Computed values

Compound	Space group	Theory	Formation energy referenced to the R3m phases of Ga₂PAs and Ga₂NAs [meV per atom]
Ga₄PNAs₂	Pm	PET-MAD-S 1.6 (machine-learned potential)	33.45